r2SCAN predicts that rubidium-intercalated graphite (RbC$_8$) (at 4 GPa) has a longest distance from Rb to its first shell of neighbours of 3.053 Å and a change in volume of -6.361 %.